## Ir2Si (Fm-3m)
GGA-PBEsol results
bulk modulus: 276 GPa

## hcp Co (P63/mmc), +4.5% shear strain between [1-100] and [0001]
r²SCAN results
remark: doubtful: the cells may differ in a second way, such as a distortion that only some of them made, so their differences needn't come from the stated change
largest spin moment on one atom: 1.846 μB
energy relative to the unstrained cell: 2.396 meV/atom
shear stress: 3.050 GPa
experimental value: unstrained Co (P63/mmc): ordered moment 1.72 μB (for Co, 0 K, neutron diffraction)

## In3GaP3Sb (No. 160)
HSE results
computed band gap: 0.7 eV

## MoV2 (No. 141)
r²SCAN results
density of states within about 0.4 eV of the Fermi level: 0.729 states/eV per atom
highest zone-centre vibration of the computed cell: 443.9 cm⁻¹

## TaIr7 (Fm-3m)
BEEF-vdW results
density of states within about 0.2 eV of the Fermi level: 0.852 states/eV per atom
shear modulus (Hill average): 197.6 GPa
Young's modulus (Hill average): 490.8 GPa
elastic constant C11: 522.6 GPa
elastic constant C12: 214.2 GPa
elastic constant C44: 233.2 GPa

## Fr4K2I5Br (No. 12)
GGA-PBEsol results
bulk modulus: 11 GPa

## BaRhO6I (No. 149), sheared by +6.75% between the [11-20] and [0001] axes
r²SCAN results
static permittivity: 11

## BaAu2Ga2 (No. 139)
PET-OMat-S (machine-learned potential) results
shear modulus (Hill average): 15.88 GPa
Young's modulus (Hill average): 43.52 GPa
elastic constant C11: 85.94 GPa
elastic constant C12: 44.22 GPa
elastic constant C13: 42.77 GPa
elastic constant C33: 72.97 GPa